Calculated properties

We ran r²SCAN on Ba2In6Ge3 in P-62m, hexagonal (remark: elastically unstable) and found that its elastic constant (C11) is 44.8 GPa, its elastic constant (C12) is 46.0 GPa, its elastic constant (C13) is 30.3 GPa, its elastic constant (C33) is 63.5 GPa and its elastic constant (C44) is 1.1 GPa.
We ran r²SCAN on FePd2 in I4/mmm and found that its states at the Fermi level per eV per atom of its element (Fe 3d) is 0.79 and its states at the Fermi level per eV per atom of its element (Pd 4d) is 0.27.
We ran r2SCAN+rVV10 on C26H32CaN2O14P2 in P-1, triclinic and found that its electron density of states mass is 2.2 m_e, its effective density of conduction states at 300 K is 8.3e+19 per cm³, its distance to the next conduction band is 1.28 eV, its hole mass is 6.9 m_e, its hole density of states mass is 7.9 m_e and its effective density of valence states at 300 K is 5.6e+20 per cm³.
We ran r²SCAN on Mg2PdPt5 in Pbam and found that its volume is 15 Å³/atom.
We ran r²SCAN on Sr12Ga6Al in Im-3, cubic and found that its mean Bader charge (Sr) is 1.16 e, its mean Bader charge (Ga) is -1.62 e and its mean Bader charge (Al) is -2.81 e.
We ran r²SCAN on Zr5GaSi3 in P63/mcm, hexagonal and found that its electrons per atom (filled shells, Si 3p) is 3.0 and its band centre from the Fermi level (filled shells, Si 3p) is -2.54 eV.
When ZrPdZn in Cmcm, orthorhombic is calculated with r²SCAN, the absorption of a small sphere in water (400 to 700 nm) is 16 μm²/μm³ and the absorption of a small sphere in water (700 to 1350 nm) is 6.0 μm²/μm³.
When Sr4PS2Cl in I4/mmm, tetragonal is calculated with r2SCAN+rVV10 shifted to the HSE06 gap, the theoretical onset above band gap is 0.08 eV, the onset of direct absorption at 10 per μm is 2.87 eV, the direct absorption at 589 nm is 1.6 per μm and the efficiency of an ideal solar cell 0.5 μm thick by direct absorption is 20.9 %.
When Rb3AcNp2Te6 in C2/m, monoclinic is calculated with HSE06, the theoretical band gap is 1.6 eV.
We ran r²SCAN on Fe2Ni6Rh in C2/m, monoclinic and found that its bulk modulus is 215 GPa.
When In10SnS14 in Pm, monoclinic is calculated with r²SCAN, the hole mass (along b) is 1.3 m_e, the hole mass (at 2° from the normal to the bc plane) is 2.8 m_e and the hole mass (at 2° from c) is 5.0 m_e.
We ran r²SCAN on Pd8BAs2 in C2/m and found that its unscreened plasma energy of free electrons is 4.38 eV, its least unscreened plasma energy over polarisations is 3.57 eV, its lowest plasmon is 13.69 eV, its plasmonic quality −ε1/ε2 at 633 nm is 0.17, its sunlight absorbed by an opaque piece is 41 % and its daylight through a 10 nm film is 28 %.
We ran r²SCAN on Sc3Pt5 in Cmmm, orthorhombic and found that its reflectance (450 nm) is 50 %, its reflectance (550 nm) is 49 %, its reflectance (633 nm) is 55 % and its reflectance (650 nm) is 56 %.
When Ba2Sr6RhPd in Fm-3m, cubic is calculated with r²SCAN, the mean Bader basin volume (Ba) is 59.1 Å³, the mean Bader basin volume (Sr) is 32.6 Å³, the mean Bader basin volume (Rh) is 71.1 Å³ and the mean Bader basin volume (Pd) is 63.9 Å³.
When Ca3IrZn in P21/c is calculated with r²SCAN, the electrons per atom (filled shells, Ir 5d) is 8.8, the band centre from the Fermi level (filled shells, Ir 5d) is -2.07 eV, the electrons per atom (filled shells, Zn 3d) is 10 and the band centre from the Fermi level (filled shells, Zn 3d) is -7.32 eV.
We ran r²SCAN on Fe4BiSb12 in Im-3, cubic and found that its states at the Fermi level is 0.29 per eV per atom.
We ran r2SCAN shifted to the HSE06 gap on Na3Tl3OsO8 in C2/m and found that its refractive index at long wavelengths is 3.11, its electronic permittivity is 9.67, its birefringence at long wavelengths is 1.746, its birefringence at 589 nm is 0.401, its onset of direct absorption at 1 per μm is 1.15 eV and its theoretical onset above band gap is 0.18 eV.
When K2AgGaF6 in Fm-3m, cubic is calculated with r²SCAN, the energy above hull is 12 meV/atom, the cohesive energy is 3.94 eV/atom and the density is 3.99 g/cm³.
When K2Cd2SeS2 in C2/m, monoclinic is calculated with r2SCAN+rVV10, the electrons per atom (filled shells, K 3p) is 6.0, the band centre from the valence band top (filled shells, K 3p) is -13.82 eV, the electrons per atom (filled shells, Cd 4d) is 10, the band centre from the valence band top (filled shells, Cd 4d) is -8.39 eV, the electrons per atom (filled shells, Se 4p) is 5.3 and the band centre from the valence band top (filled shells, Se 4p) is -1.46 eV.
When Ra2YWO6 in R-3m, rhombohedral is calculated with r2SCAN+U, the energy above hull is 0.0 meV/atom and the density is 8.87 g/cm³.
When MgNi2In4 in R-3m, rhombohedral is calculated with r²SCAN, the states at the Fermi level per eV per atom of its element (Ni 3d) is 0.47, the states at the Fermi level per eV per atom of its element (In 5s) is 0.063 and the states at the Fermi level per eV per atom of its element (In 5p) is 0.43.
We ran r2SCAN+rVV10 on Cs3Ce3SnSe8 in R-3m, rhombohedral and found that its magnetisation is 0.051 T and its spin polarisation at Fermi level is 88 %.
When CaBiRhO6 in P-31c, trigonal is calculated with r²SCAN, the shear modulus is 43.9 GPa, the Young's modulus is 115 GPa, the Poisson ratio is 0.31, the density is 6.06 g/cm³, the hydrostatic bulk modulus is 86.4 GPa and the universal anisotropy index is 0.92.
We ran r²SCAN on SrMgPt in P4/nmm, tetragonal and found that its wavelength (dip in reflectance) is 450 nm and its reflectance (dip in reflectance) is 36 %.